DFT results

At the r2SCAN ΔSCF on r2SCAN+rVV10 geometries level, a surface Pt atom (bonded to 2 H and 9 Pt; 0.1 Å above the adsorbate-free surface's top heavy atom; one of 2 alike) beside reacted Si2H6 (split into 2 × SiH (on Pt) and 4 × H (on Pt)) on clean Pt(111) (surface coverage 0.94 nm⁻²) (remark: its lab check passed, but had no case like this; other products may be lower) shows a core-level Pt 4f7/2 binding energy (from the Fermi level, calibrated to one measured line) of 71.02 eV, a core-level Pt 4f7/2 binding-energy shift (relative to the substrate's own line) of -0.04 eV, an initial-state part of the Pt 4f7/2 shift (relative to the substrate's own line) of -0.30 eV and a final-state (screening) part of the Pt 4f7/2 shift (relative to the substrate's own line) of 0.26 eV.